Calculated properties

We ran r2SCAN on Sr3Ir8B6 (Fmmm, No. 69) and found that its density of electronic states at εF is 0.20 per eV per atom.
When BaCaIr2N2 (P-4m2) is calculated with r2SCAN, the density of electronic states at εF is 0.28 per eV per atom.